formula & symmetry & case & theory & ħω_min of the three Ar normal modes (frozen host) [meV] & Ar LVM energy (middle of 3 modes, fixed host) [meV] & highest vibrational mode energy ħω of Ar (host atoms fixed) [meV] \\
\hline
Ta2N & P-31m & interstitial Ar, most stable site, Ar next to 6 Ta and 6 N, host Ta displaced off the lattice sites & r2SCAN & 15 & 19 & 61 \\
hexagonal tantalum(III) nitride & P$\bar{6}$2m, hexagonal & Ar at an interstitial site ($\mathrm{Ar_{i}}$), Ar at its preferred site, with 4 Ta and 6 N in its coordination shell & r2SCAN & 50 & 51 & 55 \\